* B–N bond cleavage in B(NH2)(OH)–NHB(NH2)2 (cluster model of BN) by aqueous H3PO4, 3 extra explicit H2O, [etchant] = 1 M, associative pathway: ωB97M-V/C-PCM//B3LYP-D4 (remark: this method missed its lab check; probably overstates the barrier, as another protonated group would leave first) ΔG‡ at 25 °C (maximum rise in G from the reactants or any prior minimum) 43.5 kJ mol⁻¹, log10 of the Eyring rate constant per bond (s⁻¹) at 25 °C and 1 M etchant 5.2
* the aqueous cleavage of the Si-O bond of Si(OH)3-OB(OH)3⁻ (a cluster model of borosilicate glass) by water (helped by NH3), 3 further explicit waters, etchant at 1 mol/L, an alternative to the lowest path found, associative path: PBE0-D3(BJ)/SMD//B3LYP-D4 (remark: this method missed its lab check) ΔG‡ at 25 °C (maximum rise in G from the reactants or any prior minimum) 70.4 kJ mol⁻¹
* Hf–O bond cleavage in Hf(OH)3-OHf(OH)3 (a cluster model of HfO2) by HF2⁻ in aqueous solution, 1 M etchant, 4 extra explicit solvent waters, competing path to the lowest found, bond from metal to incoming group forms first: ωB97M-V/SMD//B3LYP-D4 (remark: this method missed its lab check; the metal has fewer neighbors than in many solids, so may react far more easily than its film; the metal may hold too few waters; ωB97M-V's barriers on metals are below measured ones; forms with a further bridge, which can be much lower, were left out) ΔG‡ at 25 °C (maximum rise in G from the reactants or any prior minimum) 55.6 kJ mol⁻¹
* aqueous-phase scission of the titanium–oxygen bond in Ti(OH)3-OTi(OH)3 (a molecular model for TiO2) by the F⁻ ion, 1 further explicit water, etchant at 1 mol/L, an alternative to the lowest path found, a path on which the metal first binds the new group: ωB97M-V/C-PCM//B3LYP-D4 (remark: this method missed its lab check; the metal has fewer neighbors than in many solids, so may react far more easily than its film; the metal may hold too few waters; with so few waters the barrier may be far off; ωB97M-V's barriers on metals are below measured ones; forms with a further bridge, which can be much lower, were left out) ΔG‡ at 25 °C (maximum rise in G from the reactants or any prior minimum) 66.3 kJ mol⁻¹
* aqueous-phase rupture of the Si-H bond of the Si model Si(SiH3)(OH)2-H by HF2⁻ accompanied by NH4⁺, 3 additional explicit water molecules, 1 M preassociated etchant, associative pathway: r²SCAN-D4/SMD//B3LYP-D4 (remark: this method missed its lab check) ΔG‡ at 25 °C (maximum rise in G from the reactants or any prior minimum) 45.8 kJ mol⁻¹, lg(k/s⁻¹) per bond from Eyring theory at 25 °C and c(preassociated etchant) = 1 mol/L 4.8
* Si–Ge bond cleavage in SiF3-Ge(SiH3)3 (a cluster model of SiGe) by OH⁻ in aqueous solution, microsolvated by 3 extra waters, 1 mol/L etchant, associative route, not the most favorable path found: ωB97M-V/SMD//B3LYP-D4 (remark: this method missed its lab check; rough, as a constrained structure stands in for a saddle; ωB97M-V's barriers for Ge and SiGe are far above those from measured etch rates) ΔG‡ at 25 °C (maximum rise in G from the reactants or any prior minimum) 39.1 kJ mol⁻¹
* Ga-N bond breaking by HF(aq) plus H3O⁺(aq) in GaN modeled as a Ga(OH)F(H2O)-NHGa(OH)2(H2O) cluster, reactants plus 3 explicit H2O, preformed etchant complex conc. 1 M, incoming group attaches to the metal first: ωB97M-V/SMD//B3LYP-D4 (remark: this method missed its lab check; the metal has fewer neighbors than in many solids, so may react far more easily than its film; the metal may hold too few waters; ωB97M-V's barriers on metals are below measured ones; forms with a further bridge, which can be much lower, were left out) ΔG‡ at 25 °C (maximum rise in G from the reactants or any prior minimum) 73.1 kJ mol⁻¹, lg(k/s⁻¹) per bond from Eyring theory at 25 °C and c(preassociated etchant) = 1 mol/L 0.0
* aqueous oxidation of the Si-Si bond of SiH2-SiH2 in the ring SiH2(SiH2)4 (a cluster model of amorphous silicon) by H2O2, concerted oxidation pathway, an alternative to the lowest one located, 3 additional explicit waters, etchant concentration 1 mol/L: PBE0-D3(BJ)/SMD//B3LYP-D4 (remark: this method missed its lab check) ΔG‡ at 25 °C (maximum rise in G from the reactants or any prior minimum) 119.7 kJ mol⁻¹
* the aqueous cleavage of the Ga-Sb bond of Ga(OH)2(H2O)-SbH2 (a cluster model of GaSb) by HF, 3 further explicit waters, etchant at 1 mol/L, an alternative to the lowest path found, a path on which the metal first binds the new group: ωB97M-V/C-PCM//B3LYP-D4 (remark: this method missed its lab check; the metal has fewer neighbors than in many solids, so may react far more easily than its film; the metal may hold too few waters; ωB97M-V's barriers on metals are below measured ones) ΔG‡ at 25 °C (maximum rise in G from the reactants or any prior minimum) 123.1 kJ mol⁻¹
* neutral hydrolysis of the Si-O bond in the silicon oxynitride cluster model Si(OH)3-OSi(NH2)3 in water, model with 3 extra explicit waters, reacting associatively in pure water: ωB97M-V/SMD//B3LYP-D4 (remark: this method missed its lab check) ΔG‡ at 25 °C (maximum rise in G from the reactants or any prior minimum) 77.2 kJ mol⁻¹, log₁₀(k_TST/s⁻¹) per bond (pure H₂O, 25 °C) -0.7
* the aqueous cleavage of the Ti-O bond of Ti(OH)3-OSi(OH)3 (a cluster model of a silicate of Ti) by HCl, 3 further explicit waters, etchant at 1 mol/L, its parts already together, a path on which the metal first binds the new group: LC-ωPBE-D3(BJ)/SMD//B3LYP-D4 (remark: this method missed its lab check; the metal has fewer neighbors than in many solids, so may react far more easily than its film; the metal may hold too few waters; ωB97M-V's barriers on metals are below measured ones; forms with a further bridge, which can be much lower, were left out) ΔG‡ at 25 °C (maximum rise in G from the reactants or any prior minimum) 31.6 kJ mol⁻¹, lg(k/s⁻¹) per bond from Eyring theory at 25 °C and c(preassociated etchant) = 1 mol/L 7.3
* the aqueous cleavage of the Sc-O bond of Sc(OH)F(H2O)-OSc(OH)2(H2O) (a cluster model of Sc2O3) by water, 3 further explicit waters, in pure water, hydrolysis: PBE0-D3(BJ)/SMD//B3LYP-D4 (remark: this method missed its lab check; the metal has fewer neighbors than in many solids, so may react far more easily than its film; the metal may hold too few waters; ωB97M-V's barriers on metals are below measured ones; forms with a further bridge, which can be much lower, were left out) ΔG‡ at 25 °C (maximum rise in G from the reactants or any prior minimum) 32.8 kJ mol⁻¹, log₁₀(k_TST/s⁻¹) per bond (pure H₂O, 25 °C) 7.0
* the aqueous cleavage of the Si-N bond of SiH(OH)2-NHSiH3 (a cluster model of silicon nitride) by HF with H3PO4, 3 further explicit waters, etchant at 1 mol/L, its parts already together, associative path: r²SCAN-D4/SMD//B3LYP-D4 (remark: this method missed its lab check; ωB97M-V's Si-N barriers are far below those from measured etch rates) ΔG‡ at 25 °C (maximum rise in G from the reactants or any prior minimum) 30.9 kJ mol⁻¹, lg(k/s⁻¹) per bond from Eyring theory at 25 °C and c(preassociated etchant) = 1 mol/L 7.4
* Si–Ge bond cleavage in Si(OH)3-Ge(SiH3)3 (a cluster model of SiGe) by HF2⁻ in aqueous solution, 3 extra explicit H2O, [etchant] = 1 M, associative pathway: ωB97M-V/SMD//B3LYP-D4 (remark: this method missed its lab check; ωB97M-V's barriers for Ge and SiGe are far above those from measured etch rates) ΔG‡ at 25 °C (maximum rise in G from the reactants or any prior minimum) 47.6 kJ mol⁻¹, log10 of the Eyring rate constant per bond (s⁻¹) at 25 °C and 1 M etchant 4.5, common logarithm of the per-bond second-order rate constant k2 in L mol⁻¹ s⁻¹ (Eyring theory, 25 °C, infinite dilution) 4.5
* wet chemical oxidation of the Ge-Si bond in SiGe (cluster model Ge(SiH3)F2-SiH3) by HO2⁻ in water, extra explicit H2O: 3, etchant: 1 mol/L, path: alternative to lowest found, mechanism: multistep oxidation: LC-ωPBE-D3(BJ)/SMD//B3LYP-D4 (remark: this method missed its lab check; rough, as a constrained structure stands in for a saddle; ωB97M-V's barriers for Ge and SiGe are far above those from measured etch rates) ΔG‡ at 25 °C (maximum rise in G from the reactants or any prior minimum) 78.9 kJ mol⁻¹
* wet chemical oxidation of the Ge-Si bond in SiGe (cluster model GeHF2-SiH3) by HO2⁻ in water, 3 extra explicit H2O, [etchant] = 1 M, multistep oxidation pathway: r²SCAN-D4/SMD//B3LYP-D4 (remark: this method missed its lab check; counts from a minimum that may not be reached; ωB97M-V's barriers for Ge and SiGe are far above those from measured etch rates) Gibbs free energy barrier at 25 °C (largest rise from the reactants or any preceding minimum, including off-path minima) 59.9 kJ mol⁻¹, log10 of the Eyring rate constant per bond (s⁻¹) at 25 °C and 1 M etchant 2.3
* Si–H bond cleavage in the silicon cluster model Si(SiH3)3-H by HF2⁻ in aqueous solution, without additional explicit water molecules, etchant 1 mol L⁻¹, associative route: ωB97M-V/C-PCM//B3LYP-D4 (remark: this method missed its lab check; with so few waters the barrier may be far off) ΔG‡ at 25 °C (maximum rise in G from the reactants or any prior minimum) 76.4 kJ mol⁻¹, log10 of the Eyring rate constant per bond (s⁻¹) at 25 °C and 1 M etchant -0.6
* the aqueous cleavage of the Si-N bond of SiF3-N(CH3)SiH3 (a cluster model of SiCN) by OH⁻, 3 further explicit waters, etchant at 1 mol/L, associative path: LC-ωPBE-D3(BJ)/SMD//B3LYP-D4 (remark: this method missed its lab check; ωB97M-V's Si-N barriers are far below those from measured etch rates) ΔG‡ at 25 °C (maximum rise in G from the reactants or any prior minimum) 43.1 kJ mol⁻¹, log10 of the Eyring rate constant per bond (s⁻¹) at 25 °C and 1 M etchant 5.2
* H3O⁺-assisted Si–O bond scission by HF in the aluminum silicate cluster SiF3-OAl(OH)2(H2O) in water, 3 additional explicit water molecules, 1 M preassociated etchant, associative pathway: ωB97M-V/SMD//B3LYP-D4 (remark: this method missed its lab check; the metal has fewer neighbors than in many solids, so may react far more easily than its film; the metal may hold too few waters; forms with a further bridge, which can be much lower, were left out) ΔG‡ at 25 °C (maximum rise in G from the reactants or any prior minimum) 46.6 kJ mol⁻¹, lg(k/s⁻¹) per bond from Eyring theory at 25 °C and c(preassociated etchant) = 1 mol/L 4.6
* reaction of H3O⁺(aq) with the SiGe model cluster GeH(OH)2-SiH3 that hydrolyzes the Ge–Si bond, dissociative route in 1 M etchant with 3 extra explicit solvent waters: ωB97M-V/C-PCM//B3LYP-D4 (remark: this method missed its lab check; probably too high, as the hydronium must stay beside the bond; ωB97M-V's barriers for Ge and SiGe are far above those from measured etch rates) ΔG‡ at 25 °C (maximum rise in G from the reactants or any prior minimum) 211.0 kJ mol⁻¹, log10 of the Eyring rate constant per bond (s⁻¹) at 25 °C and 1 M etchant -24.2
* the aqueous cleavage of the Ga-N bond of Ga(OH)F(H2O)-NHGa(OH)2(H2O) (a cluster model of GaN) by HF, 3 further explicit waters, etchant at 1 mol/L, a path on which the metal first binds the new group: ωB97M-V/C-PCM//B3LYP-D4 (remark: this method missed its lab check; the metal has fewer neighbors than in many solids, so may react far more easily than its film; the metal may hold too few waters; ωB97M-V's barriers on metals are below measured ones; forms with a further bridge, which can be much lower, were left out) ΔG‡ at 25 °C (maximum rise in G from the reactants or any prior minimum) 64.0 kJ mol⁻¹, log10 of the Eyring rate constant per bond (s⁻¹) at 25 °C and 1 M etchant 1.6
* reaction of H3O⁺(aq) with the ZrO2 model cluster ZrF3-OZr(OH)3 that hydrolyzes the Zr–O bond, explicit solvation by 3 extra waters, 1 molar etchant, hydrolytic mechanism: r²SCAN-D4/SMD//B3LYP-D4 (remark: this method missed its lab check; the metal has fewer neighbors than in many solids, so may react far more easily than its film; the metal may hold too few waters; ωB97M-V's barriers on metals are below measured ones; forms with a further bridge, which can be much lower, were left out) ΔG‡ at 25 °C (maximum rise in G from the reactants or any prior minimum) 56.4 kJ mol⁻¹, log10 of the Eyring rate constant per bond (s⁻¹) at 25 °C and 1 M etchant 2.9
* reaction of water with Ge(OH)F2-OSiH3 (SiGe oxide cluster model) that breaks the Ge–O bond in aqueous solution, 3 further explicit waters, in pure water, a second alternative to the lowest path found, associative path: r²SCAN-D4/SMD//B3LYP-D4 (remark: this method missed its lab check; rough, as a constrained structure stands in for a saddle) ΔG‡ at 25 °C (maximum rise in G from the reactants or any prior minimum) 40.8 kJ mol⁻¹
* aqueous reaction in which water splits the Si-O bond of the Sn-silicate cluster SiF3-OSn(OH)3, model with 3 extra explicit waters, reacting associatively in pure water: PBE0-D3(BJ)/SMD//B3LYP-D4 (remark: this method missed its lab check; the metal has fewer neighbors than in many solids, so may react far more easily than its film; the metal may hold too few waters; forms with a further bridge, which can be much lower, were left out) ΔG‡ at 25 °C (maximum rise in G from the reactants or any prior minimum) 38.2 kJ mol⁻¹, log₁₀(k_TST/s⁻¹) per bond (pure H₂O, 25 °C) 6.1